DFT results

When a defect pair of Si-site P and Si-site P in α-quartz SiO2 (N↑ − N↓ equivalent to 1 μB at q = -1 and 0 μB at q = -2, higher-lying local minimum at q = -2) is calculated with r2SCAN (remark: one charge is never the lowest (negative U); it has rearranged away from the named sites; such values missed their lab check), the relaxation energy in charge state -1, from the equilibrium geometry of charge state -2 is 2.13 eV and the relaxation energy in charge state -2, from the equilibrium geometry of charge state -1 is 2.15 eV.
When substitutional nitrogen (N_O) near the interface in an amorphous Al2O3-on-InGaZnO4 stack, both layers amorphous (at a depth of 0.4 Å in amorphous Al2O3 from interface 2, with 2 Al and 2 In nearest neighbors) is calculated with TASK (remark: one site in one model; shallow levels aren't counted; includes a wider rearrangement of the stack; a more oxidized form may be more stable), the equilibrium charge state for EF = E_VBM of a-InGaZnO4 is 5 e and the q at EF = E_CBM of amorphous InGaZnO4 is -1 e.
When one Ca atom on suspended single-layer 1T-HfSe2 with a closest-spaced pair of V_Se, one per face is calculated with r2SCAN+rVV10 (remark: this method missed its lab check; the empty opening is metastable), the E_ads at the most favorable site, referenced to the isolated atom, positive for binding is 3.14 eV, the energy at the most stable site relative to bulk Ca is -0.90 eV and the energy of the lowest-energy site referenced to the adatom on the pristine sheet is 0.32 eV.
We ran r2SCAN+rVV10 on an unsaturated bond on a Ge atom bonded to three other Ge atoms, close to the interface of GeO2 on Ge(001) (1.5 Å into the Ge from interface 2, total charge 0, reaction: Ge-H + HF → Ge-F + H2) (remark: one path at one site in one model; the reactants have a lower arrangement; not checked against measurements) and found that its ΔEIS relative to a lone neutral passivated DB and HF gas is -0.30 eV.